Q: What does GGA-PBEsol give for Mg2Cd5STe6 (Cm) (-1% uniaxial strain along [010])?
A: The electron effective mass is 0.10 mₑ.

Q: What does MACE-MPA-0 (machine-learned potential) give for CrGaF6 (P-3)?
A: The G_VRH is 46.86 GPa, the VRH-averaged elastic modulus E is 98.75 GPa, the frequency of the highest optical mode at Γ in the computed cell is 630.5 1/cm, the energy difference ΔE with respect to the R-3 ordered configuration is 1.283 meV/atom, the VRH Poisson's ratio is 0.054 and the aggregate compressional wave velocity VP is 5.101 km s⁻¹.

Task: estimate the GGA-PBEsol result for chalcopyrite silver gallium telluride (remark: doubtful: the gap is so narrow that the bands may be inverted).
Answer: electron effective mass 0.03 mₑ

Task: estimate the GGA-PBEsol result for calcium carbide (I4/mmm) (+4.5% biaxial strain in the (001) plane, other dimensions held).
Answer: electron effective mass 0.46 mₑ

Q: What does vdW-DF2 give for ReMo3SSe7 (Pm)?
A: The atomic volume is 23.1 Å³ per atom.

Task: estimate the vdW-DF2 result for Cd2Sn2ZnSe5 (R3m) (at 3 GPa).
Answer: atomic volume 25.6 Å³ per atom

Q: What does r²SCAN give for Ti5Mg2 (C2/m) (+0.75% uniaxial strain along [010])?
A: The near-Fermi-level density of states (DOS, window half-width ≈ 0.2 eV) is 1.232 states/eV per atom, the energy difference ΔE with respect to the unstrained lattice is 0.077 meV/atom and the σ_uniaxial (tensile > 0) is 0.412 GPa.

Q: What does GGA-PBEsol give for Hf3VN (Pm-3m)?
A: The formation enthalpy is -0.70 eV atom⁻¹.

Task: estimate the HSE result for KLuO2 (P63/mmc) (at 10 GPa).
Answer: length of lattice vector a 3.305 Å, c-axis lattice parameter 11.96 Å, D_calc 7.227 g cm⁻³, ⟨dNN⟩ 2.332 Å, shortest center-to-vertex distance in the K coordination polyhedron 2.656 Å and d_max from K to its first coordination shell 2.656 Å

Q: What does r²SCAN give for Na3CrH6 (C2/m)?
A: The atomic volume is 11.2 Å³ per atom.

Q: What does MACE-MPA-0 (machine-learned potential) give for HfNbW2Si2 (Amm2)?
A: The min. optical phonon freq. at Γ (imag. as negative) is 38.14 1/cm.

Q: What does GGA-PBEsol give for Heusler Co2FeSi (+1.5% uniaxial strain along [111])?
A: The orbital part of the moment on the most strongly magnetic element is 0.069 Bohr magnetons, the energy difference ΔE with respect to the unstrained lattice is 2.492 meV/atom and the σ_uniaxial (tensile > 0) is 5.031 GPa.